Formula, Symmetry, Case, Method, Theoretical bandgap [eV]
ordered Mo0.5W0.5N2, P-6m2, superlattice with a 2 + 2 repeat, DSH, 1.24